DFT results

| Compound | Case | Theory | Remark | Result |
|---|---|---|---|---|
| SiOCN (amorphous, 11 at% H, model formula Si₄₀O₄₀N₁₈C₁₀H₁₄) | reaction Si-N + H2O → Si-OH + H-N of one molecule with one Si-N bond, one representative scissile bond of 1.72 Å making angles of 122° and 127° at N, first shells: 2 O and 2 N around the attacked Si, 3 Si around the leaving N | r2SCAN+rVV10 | not checked against measurements; the glass is a bond-switching model | E(pre-reaction complex) − E(empty glass) − E(free molecule) -0.40 eV |
| In-Ga-Zn oxide (amorphous, 2:1:2 metal atomic ratio) | O atom (bonded to 2 In and 2 Zn; 3.14 Å from the defect) at an O vacancy (charge 0; the missing O was bonded to 3 In; nearest metals In at 1.8 Å, In at 1.9 Å, In at 2.5 Å, In at 3.2 Å and Zn at 3.5 Å) | r²SCAN | such values missed their lab check; a learned potential made the glass | nuclear quadrupole coupling constant C_Q of ¹⁷O -1.96 MHz; η (EFG) 0.34 |
| Ta in place of one Al atom 2.1 Å below the Al/Ni-terminated NiAl(110) surface | - | rev-vdW-DF2 | this method missed its lab check on pure metals | substitution energy of Ta for Al relative to bulk Ta and bulk Al 1.02 eV; E_segr from a like site at 4.2 Å depth to this site (negative if exothermic) -0.32 eV |
| the gas-phase dissociative ionization e⁻ + SnClI2 → SnI2⁺ (rearranged) + Cl + 2 e⁻ | - | r2SCAN-D4//ωB97X-D3(BJ) | not checked against measurements | thermochemical reaction threshold ΔE(0 K) 10.92 eV |
| interstitial Cl in non-crystalline In-Zn oxide of metal ratio In:Zn = 2:1 | relative to ½Cl₂ with EF at the conduction band minimum, for a site whose q = -1 configuration is chloride, Cl bridging Zn at 2.21 Å and In at 2.80 Å | r²SCAN | a learned potential made the glass; not checked against measurements; one site in one model; includes a lasting rearrangement of the glass | defect formation energy, q = -1 -0.50 eV |
| In-Ga-Zn oxide (amorphous, 4:1:1 metal atomic ratio) | O atom (bonded to 3 In and 1 Zn at 2.07 to 2.25 Å), defect-free quenched configuration #2 | r2SCAN with semicore states | such values missed their lab check; a learned potential made the glass; the sign means little, as η is near 1 | nuclear quadrupole coupling constant C_Q of ¹⁷O 2.49 MHz |
| a-In-Zn-O (cation ratio In:Zn = 1:2) | O atom (neighbours In at 2.09 Å (which has 5 O), In at 2.10 Å (6 O), Zn at 2.15 Å (5 O), Zn at 2.15 Å (4 O); 2.5 Å from the defect) at interstitial H (charge -1; as H on metal; nearest metals Zn at 1.7 Å, Zn at 1.7 Å, Zn at 1.8 Å, Zn at 2.8 Å and In at 3.2 Å) | r2SCAN ΔSCF | not checked against measurements; a learned potential made the glass; it may ionize in a larger cell; usually not the lowest form at this charge; without the cell's charged background, about 0.2 eV higher per unit of positive charge | O 1s core-level shift (CLS) from the mean O binding energy in the pristine film -0.49 eV |
| single Rh atom on freestanding h-BN monolayer with a 21.8° tilt grain boundary of pentagon-heptagon (5-7) pairs containing B-B bonds | adsorbed state for incidence from below | r2SCAN+rVV10 | this method missed its lab check | height above the mid-plane of the sheet -1.67 angstrom |
| clean (110) surface of RuAl | surface Al atom (bonded to 6 Ru and 4 Al, and to Ru of the adsorbate; level with the adsorbate-free surface's top heavy atom; one of 2 alike) beside reacted RuCp2 (split into C10H9Ru (on Al and Ru) and H (on Ru)), surface concentration Γ = 1.00 nm⁻² | PBEsol ΔSCF on r2SCAN+rVV10 geometries | its lab check passed, but had no case like this; other products may be lower | Al 2p3/2 core-level shift with respect to the substrate line 0.39 eV |
| clean (101̄0) surface of AlN | O atom (bonded to H and C; donating an H bond to N) of intact adsorbed HCOOH, surface concentration Γ = 1.08 nm⁻² | PBEsol ΔSCF on r2SCAN+rVV10 geometries | its lab check passed, but had no case like this; at best metastable, as a reacted form is lower | O 1s XPS peak position on a binding-energy scale zeroed at the adsorbate-free surface's vacuum level and calibrated with one measured line 536.83 eV |
| am-Ga₂O₃ | O atom (bonded to 3 Ga; 2.72 Å from the defect) at an O vacancy (charge +2; the missing O was bonded to 4 Ga; nearest metals Ga at 2.1 Å, Ga at 2.2 Å, Ga at 2.3 Å, Ga at 2.4 Å and Ga at 3.3 Å) | HSE06 on r2SCAN geometries | such values missed their lab check; a learned potential made the glass; the sign means little, as η is near 1 | nuclear quadrupole coupling constant C_Q of ¹⁷O -4.16 MHz |
| 4L WSe₂ with the stacking sequence AbA-CaC-AcA-CaC | site letters run upward through the stack, cations lowercase and anions uppercase | rev-vdW-DF2 | not checked against measurements | average electrostatic potential at the atoms of layer 2 relative to those of layer 1 (layers numbered from the bottom) 61.2 mV; average electrostatic potential at the atoms of layer 3 relative to those of layer 2 (layers numbered from the bottom) 0.6 mV; average electrostatic potential at the atoms of layer 4 relative to those of layer 3 (layers numbered from the bottom) -9.7 mV |
| monoclinic HfO₂(1̄11) hydroxylated to 2.3 bridged and 2.3 terminal OH groups/nm² | Si atom (in C3H9Si; bonded to 3 C, and to O of the surface) of the adsorbed product of the step O-H* + SiMe3Cl → O-SiMe3* + HCl, surface concentration Γ = 0.76 nm⁻² | HSE06 ΔSCF on r2SCAN+rVV10 geometries | not checked against measurements; the product may have lower forms | ΔBE(Si 2p3/2) vs. Si bonded to 3 C and 1 Cl in Me3SiCl(g) -1.54 eV |
| aqueous Ga-N scission with H₃PO₄ as the etching species (Ga(OH)₂(H₂O)-NHGa(OH)₂(H₂O) cluster for GaN) | 3 added explicit waters, c(etchant) = 1 mol/L, via initial addition of the new group to the metal | LC-ωPBE-D3(BJ)/SMD//B3LYP-D4 | this method missed its lab check; no saddle was found, so a constrained structure stands in for it; includes the metal's uptake of water; the metal may hold too few waters; forms with a further bridge, which can be much lower, were left out | Gibbs free energy change at 25 °C from the separated reactants to transition state 1 (Ga-O bond-forming step) -10.0 kJ/mol |
| gas-phase reaction CH3CH2OH + SiH(NH2)3 → H2 + Si(NH2)3(OCH2CH3) | second reactant: a molecular model of a hydride on nitride; surface modeled: silicon nitride | ωB97M-V//ωB97X-D3(BJ) | not checked against measurements | molar reaction enthalpy ΔrH at T = 298 K -112.5 kJ/mol; reaction Gibbs energy ΔrG at 100 °C and 1 bar -95.5 kJ/mol; reaction Gibbs energy ΔrG at 200 °C and 1 bar -90.7 kJ/mol; reaction Gibbs energy ΔrG at 300 °C and 1 bar -86.1 kJ/mol; reaction Gibbs energy ΔrG at 400 °C and 1 bar -81.7 kJ/mol |
| Ce-doped SnO₂ (P42/mnm, 2.08% of Sn sites substituted, 5.7×10²⁰ cm⁻³) | periodic neutral impurities, r2SCAN lattice of the undoped host, spin-orbit coupling neglected | TASK on r2SCAN geometries | not checked against measurements | impurity scattering potential for electrons (rms matrix element times cell volume) at q = 0.57 Å⁻¹ and 1.07 eV from the conduction band edge 10 eV Å³ |